Simulation summary

compound; symmetry; system; method; result
GdNiAl; P-62m; Zr substitutional on Gd (Zr_Gd), 1 out of 9; hybrid DFT (HSE06); "density of states within about 0.4 eV of the Fermi level 0.534 states/eV per atom; spin polarisation near the Fermi level 3.68 %; net spin moment of the cell 58.83 μB; largest spin moment on one atom 7.157 μB"
IrAg2CuAl4; P3m1; Au substituting for Ir, 1 in 4; vdW-DF; density of states within about 0.4 eV of the Fermi level 0.216 states/eV per atom
Pd5CdP; P4/mmm; neutral vacancy on the Cd sublattice (V_Cd), 28-atom simulation cell; DFT-PBEsol; density of states within about 0.4 eV of the Fermi level 0.552 states/eV per atom
Ti5In3; Cmmm; -; WC; density of states within about 0.4 eV of the Fermi level 1.248 states/eV per atom
InTe; Fm-3m; As substituting for In, 1 in 27; DFT (r2SCAN); density of states within about 0.4 eV of the Fermi level 0.455 states/eV per atom
Nb3Al5; P4/mmm; Ga substitutional on Al (Ga_Al) (next to 6 Al and 6 Nb), 1 out of 20; DFT-PBEsol; density of states within about 0.4 eV of the Fermi level 0.451 states/eV per atom
Sr2Pt3NiAl4; C222; K substitutional on Sr (K_Sr), 1 out of 6; BEEF-vdW; density of states within about 0.4 eV of the Fermi level 0.502 states/eV per atom
TaNbMoP3; Amm2; neutral Ta on the Mo site (Ta_Mo), 30-atom simulation cell; DFT-PBEsol; density of states within about 0.4 eV of the Fermi level 0.299 states/eV per atom